Calculations on YRu2Ge2(100) in I4/mmm (4.2 Å thick) with HSE06 yield a theoretical band gap Eg of 0.00 eV.
With r2SCAN, we obtain for Rh(Sn) in cubic barium tin oxide (1 of 8 replaced) a theoretical largest spacing between adjacent energy levels near the Fermi level of 1.161 eV and a theoretical E_LUMO − E_HOMO of 0.000 eV. Experiment gives undoped BaSnO3 (perovskite, Pm-3m) a band gap of 3.1 eV.
With r²SCAN+D3(BJ), we obtain for Bi12S23I in Cm a maximum local spin moment of 0.509 μ_B.
Calculations on Ni8P(101) in I4/mmm (9.4 Å thick) with PBEsol yield a work function Φ of 4.85 eV.